- P42/mnm ZnSb2O6 (101) with a P63/mmc Cd (0001) overlayer: r²SCAN+rVV10 minimum atom–atom distance between film and substrate 2.15 Å, interface dipole (ID) -1.93 eV
- Cmcm ScGe(010) on Pm-3m SrTiO3(100): r²SCAN+rVV10 minimum atom–atom distance between film and substrate 2.38 Å, interface dipole (ID) -0.971 eV
- R-3m Bi2Te2Se (0001) with a Fm-3m Ir (111) overlayer: r²SCAN+rVV10 minimum atom–atom distance between film and substrate 2.56 Å, interface dipole (ID) 1.03 eV
- Fm-3m Au(110) on Fm-3m K2Te(110), fit 2: r²SCAN+rVV10 minimum atom–atom distance between film and substrate 2.78 Å, interface dipole (ID) 2.02 eV
- R-3m Sr3V2O8 (0001) with a Fm-3m Pt (111) overlayer: r²SCAN+rVV10 minimum atom–atom distance between film and substrate 2.31 Å, interface dipole (ID) 3.24 eV
- Fm-3m Rb2S (110) with a Cmcm SrSn (111) overlayer: r²SCAN+rVV10 minimum atom–atom distance between film and substrate 2.95 Å, interface dipole (ID) 1.80 eV
- Fd-3m MgAl2O4 (100) with a Pnma LaAsTe (001) overlayer: r²SCAN+rVV10 minimum atom–atom distance between film and substrate 2.32 Å
- Pnma GeSe (100) with a Fd-3m LaNi2 (111) overlayer: r²SCAN+rVV10 minimum atom–atom distance between film and substrate 2.26 Å, interface dipole (ID) -0.774 eV
- Fm-3m Rb2Se (111) with a Fm-3m Al (111) overlayer: r²SCAN+rVV10 minimum atom–atom distance between film and substrate 2.72 Å, interface dipole (ID) 3.29 eV
- I41md NbAs(101) on Pbcn AlTaO4(010): r²SCAN+rVV10 minimum atom–atom distance between film and substrate 2.20 Å, interface dipole (ID) 0.593 eV
- I-42d CuAlS2 (101) with a P63/mmc MnSb (10-10) overlayer: r²SCAN+rVV10 minimum atom–atom distance between film and substrate 2.51 Å, interface dipole (ID) -0.274 eV
- I4/mmm SrO2 (001) with a Pm-3m SrHg (100) overlayer: r²SCAN+rVV10 minimum atom–atom distance between film and substrate 2.31 Å, interface dipole (ID) 0.381 eV
- C2/m NbTe2(10-1) on F-43m InAs(110): r²SCAN+rVV10 minimum atom–atom distance between film and substrate 2.64 Å, interface dipole (ID) 0.359 eV
- P6/mmm YbSi2(11-21) on F-43m BAs(110): r²SCAN+rVV10 minimum atom–atom distance between film and substrate 2.06 Å, interface dipole (ID) -0.335 eV
- F-43m InAs (111)A with a P-3m1 Ti2O (0001) overlayer: r²SCAN+rVV10 minimum atom–atom distance between film and substrate 2.49 Å, interface dipole (ID) 0.454 eV
- P3121 BiPO4 (10-10) with a P2/c ScTaO4 (11-1) overlayer: r²SCAN+rVV10 minimum atom–atom distance between film and substrate 2.04 Å
- Fddd BaAu2P4 (011) with a P63/mmc Mg (10-11) overlayer: r²SCAN+rVV10 minimum atom–atom distance between film and substrate 2.55 Å, interface dipole (ID) -0.792 eV
- F-43m BAs (110) with a Pm-3m NiAl (110) overlayer: r²SCAN+rVV10 minimum atom–atom distance between film and substrate 2.12 Å, interface dipole (ID) -0.0460 eV
- Fm-3m Au(110) on P21/c Ba3As14(010): r²SCAN+rVV10 minimum atom–atom distance between film and substrate 2.51 Å, interface dipole (ID) 0.457 eV
- R-3c AlF3 (01-12) with an I4/mcm W5Si3 (100) overlayer: r²SCAN+rVV10 minimum atom–atom distance between film and substrate 2.02 Å, interface dipole (ID) -1.42 eV
- I-42m Cu2ZnGeSe4 (001) with an I41/amd YSi2 (001) overlayer: r²SCAN+rVV10 minimum atom–atom distance between film and substrate 2.32 Å, interface dipole (ID) 0.0120 eV
- C2/m CuAl(11-2) on Imma Zn2SnO4(100) [spinel (110)]: r²SCAN+rVV10 minimum atom–atom distance between film and substrate 1.79 Å, interface dipole (ID) -0.157 eV
- P213 RuSi(100) on P3221 SiO2(10-11), fit 4: r²SCAN+rVV10 minimum atom–atom distance between film and substrate 1.70 Å
- Pnma Sb2Se3 (101) with a P4/mmm TiAlN2 (001) [rock salt (100)] overlayer: r²SCAN+rVV10 minimum atom–atom distance between film and substrate 2.59 Å, interface dipole (ID) -2.92 eV